{"formula": "hexagonal Hf₂NSc", "sg": "P6₃/mmc", "xc": "PET-OMat-S (machine-learned potential)", "bulk modulus K [GPa]": 112}
{"formula": "orthorhombic MoW₂", "sg": "Cmmm", "xc": "WC", "calculated electronic band gap [eV]": 0.00}
{"formula": "WCu5", "sg": "P-62m", "xc": "DFT-LDA", "volume per atom [Å³ per atom]": 11.8}
{"formula": "rhombohedral ordered Ga₀.₂₅Al₀.₇₅As₀.₂₅Sb₀.₇₅", "sg": "R3m", "xc": "HSE06 hybrid DFT", "remark": "without LO-TO splitting", "highest optical phonon frequency at Γ [cm⁻¹]": 361}
{"formula": "tetragonal ordered In₀.₄Ga₀.₆N", "sg": "I-4m2", "xc": "DFT (PBEsol)", "lowest ω_opt(Γ) (< 0 if imaginary) [cm⁻¹]": 85.17}
{"formula": "NiCu2Sn2", "sg": "P-6m2", "xc": "HSE06 hybrid DFT", "electronic density of states near the Fermi level (within about 0.2 eV) [states/eV per atom]": 0.194}
{"formula": "Yb4AgPt3Sb4", "sg": "P-43m", "xc": "r2SCAN meta-GGA", "mass density [g cm⁻³]": 10.76, "mean NN distance [Å]": 2.852, "length of lattice vector a [Å]": 6.611, "average distance from Pt to its 8 nearest neighbors [Å]": 2.850, "average distance from Ag to its 8 nearest neighbors [Å]": 2.902}
{"formula": "monoclinic BiGa₃In₃P₅", "sg": "Cm", "xc": "HSEsol", "volume per atom [Å³ per atom]": 24.0}